Within GGA-PBEsol, KLi2SbSe2S2 in Fmm2 is found to have a bulk modulus of 24 GPa.

Within GGA-PBEsol, ordered KLiSe0.75S0.25 in I4mm is found to have a bulk modulus of 27 GPa.

RhCu2Al2 in P3m1 was studied in GGA-PBEsol, where its bulk modulus equals 139 GPa.

Within rVV10, ordered Al0.5In0.5OCl in Pmm2 is found to have a bulk modulus of 43 GPa.

Ba4Zr3PbO12 in Im-3m was studied in GGA-PBEsol, where its bulk modulus equals 153 GPa.

Rb2SnZn2Te4 in C2/m was studied in GGA-PBEsol, where its bulk modulus equals 23 GPa.

B3N2As in C222 was studied in GGA-PBEsol, where its bulk modulus equals 246 GPa.

scandium niobate in C2/m was studied in r²SCAN, where its bulk modulus equals 166 GPa.

Within MACE-MPA-0 (machine-learned potential), Sc3SeTe2 in Immm is found to have a bulk modulus of 65 GPa.

Pb3GeS4 in R-3m was studied in PET-MAD-S 1.6 (machine-learned potential), where its bulk modulus equals 58 GPa.

Within GGA-PBEsol, RbCrS2 in R3m is found to have a bulk modulus of 60 GPa.

Within PET-OMat-S+D3(BJ) (machine-learned potential), InGa4P5 in I-4m2 is found to have a bulk modulus of 77 GPa.

Ti4Pt4SnSi3 in I-42m was studied in GGA-PBEsol, where its bulk modulus equals 171 GPa.

Hf2MnAu in P4/mmm was studied in HSE, where its bulk modulus equals 159 GPa.

LuScV2O8 in I-4 was studied in PET-OMat-S (machine-learned potential), where its bulk modulus equals 152 GPa.

Within MACE-MPA-0 (machine-learned potential), ordered Zn0.75Cd0.25SbP in P1 is found to have a bulk modulus of 32 GPa.

Within PET-OMat-S (machine-learned potential), Ti2NbAlC2 in P6_3mc is found to have a bulk modulus of 167 GPa.

Li2TlSbO4 in I-42m was studied in HSE, where its bulk modulus equals 52 GPa.

Within GGA-PBEsol, KHBr2 in I4/mcm is found to have a bulk modulus of 13 GPa.

Sc3In3HfSe8 in R-3m was studied in GGA-PBEsol, where its bulk modulus equals 40 GPa.

Ca2Y2AgAuTe6 in Amm2 was studied in GGA-PBEsol, where its bulk modulus equals 44 GPa.

Al2PAs in Pmn21 was studied in GFN1-xTB (tight binding), where its bulk modulus equals 69 GPa.

Ta2MoSi6 in C222 was studied in r²SCAN, where its bulk modulus equals 202 GPa.

Nb5WSn2 in P-4m2 was studied in GGA-PBEsol, where its bulk modulus equals 190 GPa.